Calculated properties

AuP2SbSe6 in C2, on the lattice of AgP2SbSe6 by r2SCAN+rVV10 (remark: doubtful) → mh* (harmonic average over directions) 0.587 m₀
tetragonal Zr2CaBaO6 in #123 by DFT-PBEsol (remark: doubtful) → mh* (harmonic average over directions) 1.234 m₀
trigonal Sr2SbCl in #156 by DFT-PBEsol (remark: doubtful) → mh* (harmonic average over directions) 0.915 m₀
monoclinic ordered Sc0.875In0.125N in #12, +2.25% strain along the [010] axis, no transverse cell relaxation by DFT (LDA) → mh* (harmonic average over directions) 0.382 m₀